At the r²SCAN+rVV10 level, CrN in I4/mmm, No. 139 (uniaxial ε_[001] = +2%, ε⊥ = 0) shows a net magnetic moment of 0.0 μB per atom.